Within LDA, Fe₂Co (Cmcm, #63) is found to have a formation energy of 0.03 eV/atom. Within LDA, Hf2CrNi (P4/mmm) (remark: doubtful: it includes the strain energy of another functional's geometry) is found to have a formation energy of -0.12 eV/atom. Within PET-OMat-S (machine-learned potential), PbSn₂ZnTe₄ (P2/m, #10) is found to have a formation energy of -0.27 eV/atom. Within HSE06, B₆P₂AsSb₃ (P3m1, #156) is found to have a formation energy of 0.13 eV/atom. Within AM05, Ga₂AlP₂As (Pmm2, #25) (remark: doubtful: it includes the strain energy of another functional's geometry) is found to have a formation energy of -0.42 eV/atom. Cs2RbFe2F7 (I4/mmm) was studied in PBE+U, where its formation energy equals -2.82 eV/atom. Sc₃VRu₄ (R3̄m, #166) was studied in LDA (remark: doubtful: it includes the strain energy of another functional's geometry), where its formation energy equals -0.52 eV/atom. CoPd₄In₅ (P4/mmm, #123) was studied in MS-B86bl (remark: doubtful: it includes the strain energy of another functional's geometry), where its formation energy equals -0.40 eV/atom.